First-principles data

We ran r2SCAN meta-GGA on a Zn atom (bonded to 4 O; to 5 O without the defect; 2.38 Å from the defect) at an O vacancy (charge +2; the missing O was bonded to 2 In, 1 Ga and 1 Zn; nearest metals Ga at 2.2 Å, Zn at 2.4 Å, In at 2.4 Å, In at 3.0 Å and Zn at 3.4 Å) in amorphous InGaZnO4 (remark: such values missed their lab check; a learned potential made the glass) and found that its nuclear quadrupole coupling constant C_Q of ⁶⁷Zn is -20.0 MHz and its EFG tensor asymmetry is 0.87.